crystal  symmetry  system  functional  remark  result
HfPd9Sn2  P4/mmm  Al_Sn, 1 in 4  vdW-DF2  doubtful: it includes the strain energy of another functional's geometry  substitutional energy -1.0 eV
AgAu2Zn4  R-3m  -  SevenNet-l3i5 (machine-learned potential)  -  formation energy -0.2 eV/atom
AuBa8N2  P-1  O_N, 1 in 6  r²SCAN  -  density of states within about 0.4 eV of the Fermi energy 0.875 states/eV per atom
Al2Ga8Zn  P4/mmm  v_Ga⁰ (site 2 of 3), 33-atom cell  mBEEF  -  density of states within about 0.4 eV of the Fermi energy 0.375 states/eV per atom
Cl6Fr2Ni  Fm-3m  (110) surface, 14.5 Å film  r²SCAN+rVV10  -  VBM depth below vacuum 6.9 eV
Sc2Zn2O5  R3m  neutral Zn-on-Sc antisite (5-fold site), 36-atom cell  r²SCAN  -  net μ_spin per cell 0.993 μB; maximum local spin moment 0.218 μB
uranium boron carbide  Cmcm  (100) surface, 7.2 Å film  r²SCAN+SOC  doubtful: it includes the strain energy of another functional's geometry  surface formation energy 2.8 J m-2
ordered Hg0.75Zn0.25Se  I-42m  -  HSE12s  -  mean atomic volume 28 A^3/atom